Calculated properties

We ran DD-PBE0 on HSE06 geometries on the zirconium-oxygen pair (Zr_Hf–O_i) in hafnium(IV) oxide (Pca2_1) (charge +1, spin 1/2, about C1 symmetry, nucleus: O with 1 O at 1.31 Å, 1 Hf at 2.14 Å and 1 Zr at 2.20 Å, part of the defect and with the most spin) (remark: this charge is never the stable one; the electron may be partly the host's own; the sign means little, as η is near 1) and found that its ¹⁷O quadrupole coupling constant is -12.9 MHz. When the chlorine-magnesium pair (Cl_O–Mg_Zr) in monoclinic zirconium(IV) oxide (P2_1/c) (charge -2, spin 1/2, on the O site with 3 Zr at a mean 2.09 Å, about C1 symmetry, nucleus: O with 4 Zr at 2.12 to 2.29 Å, 2.12 Å from the atom with the most spin) is calculated with r²SCAN on HSE06 geometries, the ¹⁷O quadrupole coupling constant is -0.32 MHz and the Voronoi spin population of the atom is 0.068 electrons. When the magnesium-tungsten pair (Mg_Hf–W_Hf) in ordered Hf0.5Zr0.5O2 (Pc) (polar orthorhombic phase, Hf and Zr in alternate (001) planes, charge -2, spin 1, about C1 symmetry, nucleus: O with 1 W at 2.06 Å, 1 Hf at 2.13 Å and 1 Zr at 2.14 Å, 2.06 Å from the atom with the most spin) is calculated with r²SCAN on HSE06 geometries, the ¹⁷O quadrupole coupling constant is 2.59 MHz and the Voronoi spin population of the atom is 0.076 electrons. We ran r²SCAN on HSE06 geometries on the hafnium-sulfur pair (Hf_Si–S_O) in alpha-quartz silicon(IV) oxide (charge +1, spin 1/2, about C1 symmetry, nucleus: O with 1 Si at 1.61 Å and 1 Hf at 1.93 Å, 2.81 Å from the atom with the most spin) and found that its ¹⁷O quadrupole coupling constant is -2.62 MHz and its Voronoi spin population of the atom is 0.042 electrons. When the calcium-copper pair (Ca_Al–Cu_i) in α-aluminum(III) oxide (charge +2, spin 1, about C1 symmetry, nucleus: O with 1 Cu at 1.92 Å and 4 Al at 1.93 to 2.13 Å, 1.92 Å from the atom with the most spin) is calculated with r²SCAN on HSE06 geometries, the ¹⁷O quadrupole coupling constant is -3.28 MHz and the Voronoi spin population of the atom is 0.157 electrons. When tantalum at the titanium position (Ta_Ti) in rutile titanium(IV) oxide (charge 0, spin 1/2, about C2v symmetry, nucleus: O with 3 Ti at 1.86 to 2.03 Å, 2.03 Å from the atom with the most spin, mean of 2 alike, the lower in isotropic coupling's size of 2 such) is calculated with HSE (remark: the defect's images may have set the spin's place; the sign means little, as η is near 1), the ¹⁷O quadrupole coupling constant is 1.26 MHz and the EFG asymmetry (Vxx − Vyy)/Vzz is 0.96. We ran r²SCAN on HSE06 geometries on N on O's site next to N on O's site in rutile SnO2 (P42/mnm) (charge +1, spin 1/2, about C1 symmetry, nucleus: O with 3 Sn at 2.04 to 2.10 Å, 2.68 Å from the atom with the most spin) (remark: this charge is never the stable one) and found that its ¹⁷O quadrupole coupling constant is 6.15 MHz and its Voronoi spin population of the atom is 0.041 electrons. When the iron-zirconium pair (Fe_Ga–Zr_Ga) in β-gallium sesquioxide (C2/m) (charge +1, spin 5/2, on the Ga site with 6 O at a mean 2.00 Å and the Ga site with 6 O at a mean 2.00 Å, about C1 symmetry, nucleus: O with 2 Ga at 1.84 to 1.95 Å and 1 Fe at 1.92 Å, 1.92 Å from the atom with the most spin) is calculated with r²SCAN on HSE06 geometries, the ¹⁷O quadrupole coupling constant is 3.89 MHz and the Voronoi spin population of the atom is 0.179 electrons. When the nitrogen-nitrogen pair (N_O–N_O) in hafnon (hafnium(IV) silicate) (charge +1, spin 1/2, about C1 symmetry, nucleus: O with 1 Si at 1.61 Å and 2 Hf at 2.13 to 2.30 Å, 2.83 Å from the atom with the most spin) is calculated with PBEsol on HSE06 geometries (remark: a lower, rearranged state exists; the sign means little, as η is near 1), the ¹⁷O quadrupole coupling constant is -2.50 MHz.